{"compound": "VCl", "space_group": "Fm-3m", "method": "DFT-LDA", "remark": "not the ground state", "mean density of states in a window of roughly ±0.2 eV centred on E_F [states/eV per atom]": 1.611, "Fermi-surface average of v_F [10⁵ m/s]": 2.896, "spin polarisation near the Fermi level [%]": 62.65, "maximum spin magnetic moment on a single atom [Bohr magnetons]": 2.156}
{"compound": "Ti2Si3C5", "space_group": "P3m1", "system": "at 20 GPa", "method": "DFT (PBEsol)", "cell volume per atom [Å3/atom]": 10.4}
{"compound": "GeSiO4", "space_group": "F-43m", "method": "PBE0@PBE", "theoretical band-gap energy [eV]": 6.78}
{"compound": "Mn2FeCo", "space_group": "P4mm", "method": "DFT (PBE)", "lattice parameter a [angstrom]": 2.814, "c-axis length [angstrom]": 5.779, "theoretical density [g/cc]": 8.151, "avg. NN distance r_NN [angstrom]": 2.441, "d_min(Mn–first shell) [angstrom]": 2.447, "longest Mn–neighbour distance in the first coordination sphere [angstrom]": 2.488}
{"compound": "8H-SiC", "space_group": "P63mc", "system": "ε_biax = +3% in the (0001) plane, all other strains zero", "experiment": "unstrained SiC (8H, P63mc): band gap 2.86 eV (indirect, exciton gap)", "method": "HSE06@PBE", "theoretical band-gap energy [eV]": 2.57}
{"compound": "In4SeS3", "space_group": "P3m1", "method": "PBE+D3(BJ)", "direction-averaged hole mass m_h (harmonic mean) [mₑ]": 0.220}
{"compound": "MgCdSn2O6", "space_group": "R3", "system": "-1% axial strain in the [1-100] direction", "method": "MACE-MPA-0 (machine-learned potential)", "cell volume per atom [Å3/atom]": 12.5}
{"compound": "AuNiCu4Ga4", "space_group": "P4mm", "method": "SevenNet-0 (machine-learned potential)", "cell volume per atom [Å3/atom]": 14.1}